Simulation summary

r2SCAN+D3(BJ) gives Ti3Se4Te2 (C2/m) a mean Ti-site bond distance (CN = 6) of 2.620 angstrom.
r2SCAN+rVV10 predicts that Mo3TiSe4Te4 (No. 6) has a mean Ti-site bond distance (CN = 6) of 2.664 angstrom.
DFT (PBEsol) predicts that Sr3CuTiO6 (No. 15) has a mean Ti-site bond distance (CN = 6) of 1.975 angstrom.
r2SCAN+D3(BJ) predicts that TiSn3TeS7 (No. 6) has a mean Ti-site bond distance (CN = 6) of 2.469 angstrom.
r2SCAN+D3(BJ) gives BiIn2TiTe6 (No. 8) a mean Ti-site bond distance (CN = 6) of 2.841 angstrom.
r2SCAN+rVV10 gives SnTiSSe3 (No. 6) a mean Ti-site bond distance (CN = 6) of 2.548 angstrom.
DFT (r2SCAN) predicts that TiOF2 (C2/c) has a mean Ti-site bond distance (CN = 6) of 1.918 angstrom.
r2SCAN+D3(BJ) gives Ti2Ta2Se7Te (No. 6) a mean Ti-site bond distance (CN = 6) of 2.590 angstrom.
r2SCAN+rVV10 predicts that TiSnS4 (No. 10) has a mean Ti-site bond distance (CN = 6) of 2.458 angstrom.
DFT (r2SCAN) predicts that ordered Ti0.5Zr0.5N (No. 12) has a mean Ti-site bond distance (CN = 6) of 2.176 angstrom.
r2SCAN+rVV10 predicts that ordered TiS0.4Se1.6 (No. 12) has a mean Ti-site bond distance (CN = 6) of 2.526 angstrom.
rev-vdW-DF2 gives ordered TiS1.5Se0.5 (No. 12) a mean Ti-site bond distance (CN = 6) of 2.454 angstrom.
hybrid DFT (HSE06) gives In2TiBr2I4 (No. 12) a mean Ti-site bond distance (CN = 6) of 2.661 angstrom.
r2SCAN+rVV10 gives SnTiPt2Se8 (No. 10) a mean Ti-site bond distance (CN = 6) of 2.586 angstrom.